We ran vdW-DF2 on SiH2I2 adsorbed on bare θ-TaN(0001), ending in Ta (coverage 1.12 per nm², reacted: split into SiH2 (on Ta) and 2 × I (on Ta), 2 I-Si bonds opened) (remark: the surface is metastable, as it has a lower form) and found that its closest bonding distance of adsorbate Si to surface Ta is 2.57 angstrom.
When SiH₄ on clean Ta(110) (coverage 0.81 per nm², reacted: split into SiH (on Ta) and 3 × H (on Ta), 3 Si-H bonds opened) is calculated with rev-vdW-DF2, the closest bonding distance of adsorbate Si to surface Ta is 2.54 angstrom.